trigonal Cd3S2Se (space group No. 164)
functional: DFT-PBE
volume: 21.7 Å3/atom

Sn3PO4F3 (space group R3), +1.6% uniaxial strain along [1-100], other dimensions held
functional: MACE-MPA-0 (machine-learned potential)
strain energy: 0.451 meV atom⁻¹
uniaxial stress (+ tensile, − compressive): 0.480 GPa

monoclinic GaVS2Se2 (space group No. 6), +2.4% shear strain between [001] and [010]
functional: PBE+D3(BJ)
net spin moment: 0.05 μB per atom

tetragonal KLaRu2O6 (space group No. 123)
functional: DFT-PBE
volume: 12.4 Å3/atom

AuCuSn2 (space group P3m1)
functional: DFT-PBE
volume: 21.4 Å3/atom

orthorhombic Al4P2AsSb (space group No. 25)
functional: GFN1-xTB (tight binding)
remark: without LO-TO splitting
ω_max(Γ): 409 cm^-1

tetragonal CrNbN2 (space group No. 123), spins alternating (110) planes
functional: DFT-PBEsol
largest single-site spin moment (m_max): 2.424 Bohr magnetons
energy relative to the FM-initialized state: -15.05 meV per Cr atom

rhombohedral ZrSi4C5 (space group No. 160)
functional: r²SCAN+D3(BJ)
ΔHf: -0.22 eV atom⁻¹

rhombohedral TaWCN (space group No. 160)
functional: DFT-PBEsol
density of states within about 0.2 eV of the Fermi energy: 0.317 states/eV per atom
mean magnitude of the group velocity on the Fermi surface: 6.744 10⁵ m/s

monoclinic GeSi3C3Sn (space group No. 8)
functional: DFT-PBEsol
a: 12.53 angstrom
b lattice parameter: 3.398 angstrom
unit-cell edge length c: 5.878 angstrom
density: 4.608 g/cm3
avg. NN distance rNN: 2.004 angstrom
∠(a, c) of the conventional cell: 116.1 deg

Ru6AgNi (space group P-6m2)
functional: DFT (LDA)
remark: doubtful: it includes the strain energy of another functional's geometry
ΔHf: 0.37 eV atom⁻¹

orthorhombic RuCuAl2 (space group No. 67)
functional: DFT-PBE
computed energy band gap: 0.00 eV

Pt2NiCu3 (space group P-3m1)
functional: DFT (LDA)
remark: doubtful: it includes the strain energy of another functional's geometry
ΔHf: 0.02 eV atom⁻¹

hexagonal WNbS4 (space group No. 187)
functional: PBE+D3(BJ)
volume: 18.0 Å3/atom

orthorhombic AlScInN3 (space group No. 44)
functional: DFT-r2SCAN
computed min. direct gap: 2.616 eV

Zn6S5Se (space group P3m1), -1.5% biaxial strain in the (0001) plane
functional: DFT-PBEsol
volume: 19.3 Å3/atom

antifluorite beryllium carbide, +2.4% biaxial strain in the (110) plane, other dimensions held
functional: DFT (LDA)
strain energy: 11.72 meV atom⁻¹
average in-plane stress (tensile positive): 12.82 GPa

SnGe (space group I-4m2), +1.2% uniaxial strain along [110]
functional: GFN1-xTB (tight binding)
strain energy: 0.998 meV atom⁻¹
uniaxial stress (+ tensile, − compressive): 1.202 GPa

trigonal SiC (silicon carbide) (space group No. 156)
functional: Tersoff (force field)
G_VRH: 190.5 GPa
Young's modulus E in the Hill approximation: 452.3 GPa
total-energy difference E − E_P63mc: 0.00 meV atom⁻¹
measured: SiC (hexagonal (α), P63mc): shear modulus = 168.3 GPa (293 K); SiC (phase not stated): Young's modulus = 420 GPa (ceramic)

Sr2ZrTiO6 (space group P4/mmm)
functional: DFT-PBE
computed min. direct gap: 2.153 eV

HfZrS2Se2 (space group P-3m1), +2% biaxial strain in the (0001) plane
functional: PBE+D3(BJ)
volume: 23.7 Å3/atom

SnSb2S2Te2, two-dimensional (2D) nanosheet
functional: HSE06@PBE
computed energy band gap: 0.60 eV

4H-germanium carbide, started as P63mc (form 2)
functional: DFT-r2SCAN
volume: 11.9 Å3/atom

rhombohedral AgTaO3 (silver tantalate) (space group No. 167), +0.75% uniaxial strain along [0001]
functional: DFT-HSE06
computed min. direct gap: 3.259 eV